DFT results

| formula | symmetry | functional | remark | energy of mixing from NiSi2 and RuSi2 in the Fm-3m structure [meV/atom] |
|---|---|---|---|---|
| tetragonal RuNiSi₄ | P4/mmm, #123 | RPBE | doubtful: the cell and its end members may not have kept one structure | -53.94 |